First-principles data

We ran PET-OMat-S (machine-learned potential) on LaYIn2S6 (Pmn21) (remark: doubtful: the cell and its end members may not have kept one structure) and found that its enthalpy of mixing ΔH_mix from the Pnma end members YInS3 and LaInS3 is 1.877 meV atom⁻¹.